First-principles data

1. Hf2(CN2)N2 (space group P-3m1), (0001) surface, ending in N over Hf, from the bulk band edges: r2SCAN electron affinity (EA) 3.83 eV
2. As₂HfO₈Sr (space group C2/m), (112̄) surface, O termination above O and O, from the bulk band edges: r2SCAN electron affinity (EA) 3.30 eV
3. CuInSTe (space group Cc), (010) surface, InTe termination above S, from the bulk band edges: HSE06 electron affinity (EA) 4.28 eV
4. defect chalcopyrite ZnGa2Se4 (space group I-4), (102) surface, ending in Se over ZnGa2Se3, from the bulk band edges: r2SCAN electron affinity (EA) 4.26 eV
5. ISe₂Tl₅ (space group I4/mcm), (001) surface, a half layer of I termination above 2 Tl, from the bulk band edges: HSE06 electron affinity (EA) 3.60 eV
6. La₃O₇W (space group P2₁/m), (001) surface, a half layer of O termination above O and O, from the bulk band edges: HSE06 electron affinity (EA) 2.16 eV
7. TbFe3(BO3)4 (space group R32), (10-11) surface, ending in O over O and B, from the bulk band edges: HSE06 (remark: 4f levels left out) electron affinity (EA) 4.32 eV
8. O₈P₂Rb₂V (space group P2₁2₁2₁), (011) surface, O (out of 3 O) termination above 2 O (out of 3 O) and RbO, from the bulk band edges: HSE06 electron affinity (EA) 2.56 eV
9. As₂O₉Zr₂ (space group C2/m), (100) surface, ZrO₃ termination above O, from the bulk band edges: HSE06 electron affinity (EA) 2.02 eV
10. B₃O₉RbZn₄ (space group P2/c), (001) surface, a half layer of RbBO termination above O, from the bulk band edges: r2SCAN electron affinity (EA) 2.06 eV
11. O₆SbSnV (space group P4₂nm), (110) surface, 3 O termination above Sn₂V₂Sb₂O₆, from the bulk band edges: r2SCAN+U electron affinity (EA) 4.90 eV
12. C₈HN₄O₂Rb (space group P2₁/c), (100) surface, a half layer of OH termination above a half layer of RbCN₂, a half layer of CN, a half layer of C, a half layer of CO, a half layer of CN, a half layer of C, a half layer of C, a half layer of CN, a half layer of CO, a half layer of C, a half layer of CN, a half layer of RbCN₂, a half layer of OH and OH, from the bulk band edges: HSE06 electron affinity (EA) 3.65 eV
13. Br₉K₃Mo₂ (space group P6₃/m), (101̄0) surface, a half layer of KBr termination above Br, from the bulk band edges: r2SCAN+U+rVV10 electron affinity (EA) 3.06 eV
14. O₃RuSr (space group P2₁/m), (111̄) surface, O termination above O, from the bulk band edges: r2SCAN electron affinity (EA) 3.39 eV
15. SSeSi (space group C2/m), (100) surface, Se termination above S, from the bulk band edges: r2SCAN+rVV10 electron affinity (EA) 3.58 eV
16. O₆ScY₃ (space group Ia3̄), (110) surface, YO₃ termination above 2 Y, from the bulk band edges: r2SCAN electron affinity (EA) 0.48 eV
17. GeBr2F10 (space group P21/c), (010) surface, ending in F over F and Br, from the bulk band edges: HSE06 electron affinity (EA) 4.50 eV
18. trigonal F₆Li₂Zr, (101̄1) surface, F termination above F, from the bulk band edges: HSE06 electron affinity (EA) 2.74 eV
19. GdLa₇O₁₂ (space group I2₁2₁2₁), (011) surface, La₄O₆ termination above LaO₂, from the bulk band edges: r2SCAN electron affinity (EA) 0.48 eV
20. Gd₅La₃O₁₂ (space group I2₁2₁2₁), (101) surface, LaO₂ termination above Gd₂O₂, from the bulk band edges: HSE06 electron affinity (EA) 0.09 eV
21. Br₃CsCu₂ (space group Cmcm), (010) surface, Cs termination above Br, from the bulk band edges: HSE06 electron affinity (EA) 2.27 eV
22. Se₂TlTm (space group R3̄m), (0001) surface, a half layer of Tl termination above Se, from the bulk band edges: r2SCAN+rVV10 (remark: 4f levels left out) electron affinity (EA) 2.30 eV
23. 2H-AlAuO₂ (space group P6₃/mmc), (101̄1) surface, O termination above Au (out of AuO) and Al, from the bulk band edges: r2SCAN electron affinity (EA) 4.70 eV
24. BeSe₂Zn (space group Pna2₁), (110) surface, BeSe termination above BeSe, from the bulk band edges: HSE06 electron affinity (EA) 2.77 eV